PET-OMAD-S (machine-learned potential) gives AgCd2GaTe4 in I-42m a Voigt–Reuss–Hill shear modulus of 16.15 GPa, a VRH Young's modulus of 43.14 GPa, an elastic stiffness c11 of 57.78 GPa, an elastic stiffness c12 of 37.08 GPa, an elastic stiffness c13 of 36.84 GPa and an elastic stiffness c33 of 56.14 GPa.